4H-SiC (P63mc), Cl on C's site next to interstitial H, 4H polytype, charge +1, spin 1/2, on the quasi-cubic site of C, about C1 symmetry, nucleus: Cl with 4 Si at 2.21 to 2.51 Å, part of the defect, 2.51 Å from the atom with the most spin
functional: r2SCAN on HSE06 geometries
remark: the sign means little, as η is near 1
eQV_zz/h for ³⁵Cl: 15.4 MHz

α-Al$_{2}$O$_{3}$, complex of a vacant O site and a Cl atom occupying an O lattice site, charge 0, spin 1/2, about C1 symmetry, nucleus: Cl with 4 Al at 2.17 to 2.33 Å, part of the defect, 2.27 Å from the atom with the most spin
functional: PBEsol on HSE06 geometries
eQV_zz/h for ³⁵Cl: 14.8 MHz
net unpaired spin inside the atomic Voronoi polyhedron: 0.022 electrons